Formula & Symmetry & System & Theory & Remark & Result \\
\hline
3C-silicon carbide & F-43m & boron-boron pair (B_Si–B_C), 3C polytype, charge +1, spin 1/2, about Cs symmetry, nucleus: C with 4 Si at 1.87 to 1.89 Å, 3.1 Å from the atom with the most spin, mean of 2 alike & HSE & probably depends on the cell's size & isotropic ¹³C hyperfine coupling constant 1.85 MHz; dipolar ¹³C hyperfine coupling constant T (A∥ = a_iso + 2T) 2.53 MHz; Voronoi spin population of the atom 0.022 electrons; net s-electron spin within the atom's projector augmented-wave sphere 0.001 electrons; site-projected net spin of p character (PAW sphere) 0.013 electrons \\
diamond (carbon) & - & substitutional molybdenum atom, charge +1, spin 1/2, about C2v symmetry, nucleus: C with 4 C at 1.54 to 1.56 Å, 2.94 Å from the atom with the most spin, mean of 4 alike & r2SCAN on HSE06 geometries & in a test radical the isotropic part was over 25% off the all-electron value & isotropic ¹³C hyperfine coupling constant 1.02 MHz; dipolar ¹³C hyperfine coupling constant T (A∥ = a_iso + 2T) 0.77 MHz \\